Within r2SCAN, a S-on-O substitution (next to 2 Ni) in Ni$_{2}$O$_{7}$Y$_{2}$ [Fd$\bar{3}$m, No. 227] (1 of 28 replaced) is found to have a unit cell dimension a of 10.00 angstrom, a mean dopant-site bond length (CN = 2) of 1.525 angstrom and a relative variation of the volume per atom of 6.103 %.

FeMn$_{5}$Ni$_{4}$ [P4/m, No. 83] was studied in PBEsol, where its total magnetic moment per atom equals 2.11 μB per atom.

Within PBEsol, a Zn-on-Fe substitution in Co$_{2}$FeW [P4/mmm, No. 123] (1 of 8 replaced) is found to have a ΔE$_{sub}$ of 0.70 eV.

Within PBEsol, Au$_{2}$CuLa [Cmcm, No. 63] is found to have a cell volume per atom of 20.7 Å^3/atom.

A Pb-on-Ga substitution in CGa$_{6}$Ta$_{10}$ [P$\bar{3}$1m, No. 162] (1 of 12 replaced) was studied in r2SCAN, where its electronic DOS in a window of about ±0.4 eV centered on the Fermi energy equals 0.405 states/eV per atom.

Within r2SCAN, HfScZr$_{2}$ (001) [Pnma, No. 62] (film 6.4 angstroms in thickness) is found to have an electronic DOS in a window of about ±0.2 eV centered on the Fermi energy of 1.015 states/eV per atom.

Within PBEsol, a Zr-on-vanadium substitution in α-O$_{8}$V$_{2}$Zn$_{3}$ (1 of 4 replaced) is found to have a ΔE$_{sub}$ of 0.23 eV.

Within PET-OMat-S (machine-learned potential), PtGaAl4 [I41/amd] is found to have a bulk modulus B$_{0}$ of 89 GPa.